First-principles data

| crystal | space group | method | imaginary part of the dielectric constant due to interband transitions at 0.5 eV | imaginary part of the dielectric constant due to interband transitions at 0.75 eV | imaginary part of the dielectric constant due to interband transitions at 1 eV | imaginary part of the dielectric constant due to interband transitions at 1.25 eV | imaginary part of the dielectric constant due to interband transitions at 1.5 eV | imaginary part of the dielectric constant due to interband transitions at 2 eV |
|---|---|---|---|---|---|---|---|---|
| Sc6BBi2 | Fm-3m, cubic | r²SCAN | 52 | 26 | 18 | 11 | 11 | 21 |